Computed values

We ran HSE06 on B19 TiPd (sheared by +2.25% between the [001] and [100] axes) and found that its mean density of states in a window of roughly ±0.2 eV centred on E<sub>F</sub> is 0.773 states/eV per atom, its average electron speed at the Fermi level is 3.884 10⁵ m/s, its E<sub>strained</sub> − E<sub>unstrained</sub> is 0.795 meV per atom and its shear stress σ<sub>s</sub> is 0.788 GPa. When PdMn<sub>7</sub> intermetallic (#225) (-2% (001) biaxial strain) is calculated with MVS (remark: doubtful), the mean density of states in a window of roughly ±0.2 eV centred on E<sub>F</sub> is 0.868 states/eV per atom, the spin polarisation in the vicinity of the Fermi level is -6.80 % and the maximum site-projected spin moment is 3.236 μ_B. When Ti<sub>3</sub>Mo<sub>2</sub>Pt intermetallic (#123) is calculated with PBEsol, the mean density of states in a window of roughly ±0.2 eV centred on E<sub>F</sub> is 0.984 states/eV per atom. We ran PBEsol on the niobium arsenide NbAs (#129) and found that its mean density of states in a window of roughly ±0.2 eV centred on E<sub>F</sub> is 0.434 states/eV per atom, its average electron speed at the Fermi level is 3.906 10⁵ m/s, its free-carrier plasma energy averaged over all directions is 4.050 eV, its ħω_p,ab is 4.442 eV, its c-axis Drude plasma frequency is 3.120 eV and its product of resistivity and electron mean free path, averaged over directions is 16.40 10⁻¹⁶ Ω m². We ran HSE06 on CdI2-type PdTe<sub>2</sub> and found that its mean density of states in a window of roughly ±0.2 eV centred on E<sub>F</sub> is 0.390 states/eV per atom and its average electron speed at the Fermi level is 7.155 10⁵ m/s. When TiNbZn<sub>2</sub> intermetallic (#123) (+2% strain along the [100] axis, no transverse cell relaxation) is calculated with PBEsol+SOC, the mean density of states in a window of roughly ±0.2 eV centred on E<sub>F</sub> is 0.700 states/eV per atom and the average electron speed at the Fermi level is 3.688 10⁵ m/s. When TaAl (P4/nmm) is calculated with HSE12s+SOC, the mean density of states in a window of roughly ±0.2 eV centred on E<sub>F</sub> is 0.458 states/eV per atom and the average electron speed at the Fermi level is 5.885 10⁵ m/s. When BaIn<sub>2</sub>Ga<sub>2</sub> intermetallic (#139) (+2.4% (110) biaxial strain) is calculated with PBEsol, the mean density of states in a window of roughly ±0.2 eV centred on E<sub>F</sub> is 0.290 states/eV per atom, the E<sub>strained</sub> − E<sub>unstrained</sub> is 8.290 meV per atom and the half-trace of the in-plane stress tensor (compression negative) is 2.067 GPa. When BaRh2AsP (I4mm) is calculated with rSCAN, the mean density of states in a window of roughly ±0.2 eV centred on E<sub>F</sub> is 0.683 states/eV per atom. When ThSi2-type YSi<sub>2</sub> (ε_[100] = -1.5%, uniaxial) is calculated with HISS, the mean density of states in a window of roughly ±0.2 eV centred on E<sub>F</sub> is 0.258 states/eV per atom, the E<sub>strained</sub> − E<sub>unstrained</sub> is 1.645 meV per atom and the uniaxial stress (tension positive) is -2.019 GPa. When Ti<sub>2</sub>Mo intermetallic (#12) is calculated with TASK, the mean density of states in a window of roughly ±0.2 eV centred on E<sub>F</sub> is 1.228 states/eV per atom and the average electron speed at the Fermi level is 3.063 10⁵ m/s. We ran PBEsol on Ta<sub>2</sub>W<sub>5</sub> intermetallic (#139) and found that its mean density of states in a window of roughly ±0.2 eV centred on E<sub>F</sub> is 0.421 states/eV per atom. When BaCdSn intermetallic (#44) is calculated with PBEsol, the mean density of states in a window of roughly ±0.2 eV centred on E<sub>F</sub> is 0.237 states/eV per atom, the arithmetic mean of the Voigt and Reuss shear moduli is 24.32 GPa, the aggregate Young's modulus Y (VRH) is 59.91 GPa, the free-carrier plasma energy averaged over all directions is 1.725 eV, the product of resistivity and electron mean free path, averaged over directions is 80.99 10⁻¹⁶ Ω m² and the Poisson's ratio (Voigt–Reuss–Hill average) is 0.232. We ran rVV10 on Ru<sub>2</sub>IrNi<sub>2</sub>Al<sub>5</sub> intermetallic (#99) (ε_[100] = +3%, uniaxial) and found that its mean density of states in a window of roughly ±0.2 eV centred on E<sub>F</sub> is 0.429 states/eV per atom. We ran rVV10 on TiPtSTe3 (Pm) and found that its mean density of states in a window of roughly ±0.2 eV centred on E<sub>F</sub> is 0.221 states/eV per atom, its arithmetic mean of the Voigt and Reuss shear moduli is 17.23 GPa, its aggregate Young's modulus Y (VRH) is 44.59 GPa and its Poisson's ratio (Voigt–Reuss–Hill average) is 0.294. We ran LDA on WRu2Ge (P4/mmm) and found that its mean density of states in a window of roughly ±0.2 eV centred on E<sub>F</sub> is 0.682 states/eV per atom, its average electron speed at the Fermi level is 4.809 10⁵ m/s, its free-carrier plasma energy averaged over all directions is 6.279 eV, its ħω_p,ab is 6.828 eV, its c-axis Drude plasma frequency is 5.005 eV and its product of resistivity and electron mean free path, averaged over directions is 7.614 10⁻¹⁶ Ω m².